tetragonal (P42/nmc) ZrO2 with Sc on 12.5% of the cation sites and compensating vacancies on 3.12% of the O sites (clamped to the polar phase's (111) plane at +2% biaxial strain, in its own lowest orientation, one quasi-random Zr28Sc4O62 cell) was studied in DFT-PBEsol (remark: the same calculation in r2SCAN+rVV10 missed its lab check; the tetragonal cell is distorted, and is tetragonal only on average), where its excess energy over the monoclinic thin film equals -21.9 meV per formula unit. Within HSE06 on r²SCAN+rVV10 geometries, HfO$_2$ + 12.5 at.% La (cation basis), orthorhombic Pbca, antipolar, with 3.12% of O sites empty to balance the dopant charge (coherent with the (111) plane of the polar phase at +2% biaxial strain, in its own most stable orientation, one SQS supercell (Hf$_{28}$La$_4$O$_{62}$)) (remark: not checked against measurements) is found to have an excess energy over the monoclinic thin film of -18.4 meV per formula unit.